compound	system	theory	remark	electron affinity χ [eV]
MoSeTe	sheet, two layers, turned 180°, Se over Te	DFT (PBEsol)	doubtful	3.5
indium monosulfide (InS)	two-dimensional crystal, 2L, parallel orientation, S eclipsing S	optB88-vdW	-	5.1
tin(IV) sulfide (SnS2)	two-dimensional crystal, bilayer, 180° twist, S above subsurface S	PBE+D3(BJ)	-	5.3
calcium chloride (CaCl2)	two-dimensional crystal, 2L, parallel orientation, Cl eclipsing Cl	HSE06@PBE	-	1.8
gallium(II) sulfide (GaS)	two-dimensional crystal, double layer, interlayer rotation 180°, S at the Ga top site	MS2	-	3.9
WSeTe	two-dimensional crystal, double layer, interlayer rotation 180°, Te at the W top site	optB88-vdW	doubtful	4.8